(112)-oriented BaMgCoF6 surface (C2/c), outermost layer 4 F, subsurface MgCo, from the bulk band edges | hybrid DFT (HSE06) | ionization potential 6.82 eV
SRO (SrRuO3) (P21/m), (11-1) face, outermost layer O, subsurface O and Ru, from the bulk band edges | DFT (r2SCAN) | ionization potential 4.40 eV
germanium diselenide (GeSe2) (Fdd2), (010) face, outermost layer a half layer of Se, subsurface Se and Ge, from the bulk band edges | hybrid DFT (HSE06) | ionization potential 6.41 eV
ZnAlPS (R3m), (11-20) surface, ending in ZnAlPS over ZnAlPS, from the bulk band edges | DFT (r2SCAN) | ionization potential 6.02 eV
(010)-oriented C5H10N7NaO2 surface (P-1), outermost layer H, subsurface O, from the bulk band edges | r2SCAN+rVV10 | ionization potential 7.03 eV
La11Y5O24 (C2), (110) surface, ending in La3O4 over LaO2, from the bulk band edges | DFT (r2SCAN) | ionization potential 4.03 eV
K2PdAs2 (Cmcm), (100) surface, ending in As over K2Pd, from the bulk band edges | r2SCAN+rVV10 | ionization potential 3.18 eV
(1-11)-oriented SrCo2(PO4)2 surface (P-1), outermost layer O, subsurface Co, from the bulk band edges | r2SCAN+U | ionization potential 6.37 eV
InNbF6 (Fm-3m), (100) surface, ending in F over InNbF4, from the bulk band edges | hybrid DFT (HSE06) | ionization potential 7.61 eV
Gd2W4O15 (P-1), (001) surface, ending in 2 O over 2 W, from the bulk band edges | DFT (r2SCAN) | ionization potential 9.55 eV
silver phosphate (Ag3PO4) (I-42m), (112) face, outermost layer 3 O, subsurface Ag3P, from the bulk band edges | hybrid DFT (HSE06) | ionization potential 6.93 eV
K2SrCu(NO2)6 (Fmmm), (010) surface, ending in 2 O over SrCuN4O4, from the bulk band edges | DFT (r2SCAN) | ionization potential 5.41 eV
gaspéite (nickel carbonate), (10-10) face, outermost layer O, subsurface NiCO, from the bulk band edges | r2SCAN+U | ionization potential 7.36 eV
(010)-oriented HgBeS2 surface (Pna21), outermost layer S, subsurface HgBe, from the bulk band edges | hybrid DFT (HSE06) | ionization potential 6.52 eV
(110)-oriented löllingite-type ruthenium diarsenide surface, outermost layer As, subsurface As and 2 Ru, from the bulk band edges | hybrid DFT (HSE06) | ionization potential 5.67 eV
(100)-oriented Li3Ba2TaN4 surface (C2/c), outermost layer Li, subsurface Ba, from the bulk band edges | hybrid DFT (HSE06) | ionization potential 3.07 eV
(131)-oriented ScWO4 surface (Cmmm), outermost layer O, subsurface O and ScW, from the bulk band edges | r2SCAN+U | ionization potential 5.31 eV
AgNb3O8 (Ibam), (110) surface, ending in 3 O over Ag2Nb2, from the bulk band edges | DFT (r2SCAN) | ionization potential 6.05 eV
(130)-oriented CaFeOSe surface (Cmc21), outermost layer O, subsurface Fe, from the bulk band edges | hybrid DFT (HSE06) | ionization potential 5.24 eV
(001)-oriented Cs3InP2 surface (P-1), outermost layer Cs, subsurface Cs and Cs, from the bulk band edges | r2SCAN+rVV10 | ionization potential 1.88 eV
MgZnSi2As4 (I-4), (001) surface, ending in half a plane of As over MgSi, from the bulk band edges | hybrid DFT (HSE06) | ionization potential 5.67 eV
(100)-oriented InSb3S6 surface (P21/m), outermost layer S, subsurface Sb, from the bulk band edges | r2SCAN+rVV10 | ionization potential 5.30 eV
(11-1)-oriented LaCuTeSe surface (P21/c), outermost layer Te, subsurface Cu, from the bulk band edges | hybrid DFT (HSE06) | ionization potential 5.09 eV
(001)-oriented SrAg2GeF8 surface (P2/m), outermost layer 3 F, subsurface SrGe, from the bulk band edges | DFT (r2SCAN) | ionization potential 6.38 eV
sodium strontium orthoborate (NaSrBO3) (P21/c), (100) face, outermost layer O, subsurface O and NaSrB, from the bulk band edges | hybrid DFT (HSE06) | ionization potential 6.43 eV
Cu2VO3(PO4) (Cm), (010) face, outermost layer Cu, subsurface 2 O, from the bulk band edges | hybrid DFT (HSE06) | ionization potential 8.73 eV
(100)-oriented Y(SeO3)F surface (P21/m), outermost layer F, subsurface Se, from the bulk band edges | DFT (r2SCAN) | ionization potential 7.47 eV
(10-1)-oriented ordered Mg0.25Zn0.75O surface (Cm), outermost layer MgZnO2, subsurface Zn2O2, from the bulk band edges | hybrid DFT (HSE06) | ionization potential 6.54 eV
Ca3ZnO4 (P4/mmm), (111) surface, ending in CaO over CaO and ZnO, from the bulk band edges | DFT (r2SCAN) | ionization potential 4.14 eV
WN2 (Fd-3m), (311) surface, ending in half a plane of N over W, from the bulk band edges | DFT (r2SCAN) | ionization potential 5.59 eV
(011)-oriented Ba3GaS4Br surface (Pnma), outermost layer Br, subsurface Ba, from the bulk band edges | r2SCAN+rVV10 | ionization potential 4.61 eV
(001)-oriented YBiO4 surface (P2/c), outermost layer O, subsurface O and YBi, from the bulk band edges | DFT (r2SCAN) | ionization potential 7.10 eV